Simulation summary

## VZnCaO4 [Imma]
AM05 results
remark: doubtful: it includes the strain energy of another functional's geometry
energy of mixing from Ca2VO4 and Zn2VO4 in the Fd-3m structure: 11.13 meV/atom